an O vacancy close to the interface between Al2O3 and the cation-terminated (001) surface of In0.5Ga0.5As (0.8 Å into the amorphous Al2O3 from interface 2, the lower cation-terminated (001) face of In0.5Ga0.5As against Al2O3, at a site bonded to 1 Al + 1 Ga + 1 In) was studied in HSE06 (remark: one site in one model; one charge is only metastable; includes a wider rearrangement of the stack; this method missed its lab check), where its (+1/0) charge transition level above the VBM of In0.5Ga0.5As equals -0.25 eV, its trap depth below the In0.5Ga0.5As conduction band edge, +1/0 transition equals 0.77 eV, its (+1/0) charge transition level above the VBM of amorphous Al2O3 equals 1.71 eV, its separation between the amorphous Al2O3 conduction-band edge and the +1/0 trap level, EC − Et equals 3.72 eV, its (0/-1) charge transition level above the VBM of In0.5Ga0.5As equals 0.99 eV and its trap depth below the In0.5Ga0.5As conduction band edge, 0/-1 transition equals -0.47 eV.
Within HSE06 (relaxed in HSE06), self-trapped holes (a peroxide at charge +2) in amorphous In-Ga oxide (In:Ga = 3:1) (on atoms within a few Å of an O site at the top of the valence band, originally bonded to Ga at 2.03 Å, In at 2.08 Å, In at 2.08 Å) (remark: a learned potential made the glass; not checked against measurements, and a related check on crystals missed; one site in one model) is found to have a transition level ε(+2/0) measured down from the CBM of 1.21 eV, a transition level ε(+2/+1) measured down from the CBM of 0.87 eV, a transition level ε(+1/0) measured down from the CBM of 1.55 eV, a transition level ε(+2/0) measured from the VBM of 1.09 eV, a transition level ε(+2/+1) measured from the VBM of 1.42 eV and a transition level ε(+1/0) measured from the VBM of 0.75 eV.
Sn_B defect in a freestanding h-BN monolayer was studied in dielectric-dependent range-separated hybrid r2SCAN, where its most positive thermodynamically stable charge equals 1 e and its most negative stable charge state equals -1 e.
HCOOH(ads) → CHOH(ads) + O(ads) on Mo(110) at a F precoverage of 7.1 nm⁻² (simulation cell of 1.12 nm² in the surface plane) was studied in optB88-vdW//rev-vdW-DF2 (remark: the same calculation in rev-vdW-DF2 missed its lab check on clean surfaces' barriers; the barrier may be too high, as the path starts above the reactants' lowest state; the layer rearranges into a higher form than its reference, and a lower one may exist; any barrier to entering the layer is left out), where its transition-state energy relative to the gas-phase reactant equals -0.91 eV.
Within transition-state theory with Eckart tunneling on ωB97M-V//ωB97X-D3(BJ), the gas-phase reaction HfCp2Cl2 + SiH(NH2)3 → HfHCp2Cl + SiCl(NH2)3 (second reactant: a molecular model of a hydride on nitride; surface modeled: silicon nitride) (remark: not checked against measurements) is found to have a log₁₀ reaction probability per collision (100 °C, high-pressure limit) of -18.2, a log₁₀ reaction probability per collision (200 °C, high-pressure limit) of -15.9, a log₁₀ reaction probability per collision (300 °C, high-pressure limit) of -14.3 and a log₁₀ reaction probability per collision (400 °C, high-pressure limit) of -13.2.
Within r2SCAN+rVV10, adsorbed CH4 on hydroxylated hexagonal-phase La2O3(0001) with a hydroxyl density of 10.0 OH nm⁻² (molecular adsorbate, areal density 0.83 nm⁻²) (remark: one of several forms of this termination; the surface is metastable, as it has a lower form) is found to have a deformation energy of the surface of 0.00 eV, a ΔE_def of the adsorbate of 0.00 eV, an adsorbate-surface interaction energy relative to the deformed fragments of -0.23 eV, a non-local dispersion part of the adsorption energy of -0.14 eV, a ΔE_ZPE on adsorption of 0.03 eV and a largest harmonic wavenumber of the adsorbed species of 3140 cm-1.
An S atom (in CH3O3S; bonded to 3 O and C) of reacted MeSO3H (split into CH3O3S (on Hf) and H (on O)) on HfO2(-111) (monoclinic, hydroxylated, 2.3 terminal OH nm⁻² + 2.3 bridging OH nm⁻²) (surface coverage 0.76 nm⁻²) was studied in HSE06 ΔSCF on r2SCAN+rVV10 geometries (remark: not checked against measurements; other products may be lower), where its S 2p3/2 CLS (ref.: S bonded to 3 O and C in MeSO3H gas) equals -1.48 eV.
an excess Cs atom dissolved in fluorosilicate glass (SiOF) at 7% F (+1 charge state, average over supercells) was studied in r2SCAN+rVV10 on r2SCAN geometries (remark: not checked against measurements; the glass is a bond-switching model), where its activation barrier for moving 10 Å from the ground-state site equals 1.73 eV.